Simulation summary

intermetallic FeIr4Cd3 in P4/mmm / HSE06 / electronic DOS in a window of about ±0.2 eV centered on the Fermi energy: 0.367 states/eV per atom / spin polarisation near the Fermi level: -11.32 % / shear modulus (VRH average): 73.16 GPa / Hill-averaged Young's modulus: 194.9 GPa / stiffness matrix element C11: 321.5 GPa / stiffness matrix element C12: 94.64 GPa